{"compound": "Ti2Ir2Co2GaAl", "space_group": "P-4m2", "system": "neutral Al-on-Ga antisite, 32-atom cell, from the pure elements", "method": "OFR2", "remark": "doubtful: it includes the strain energy of another functional's geometry", "ΔE_f [eV]": -0.67}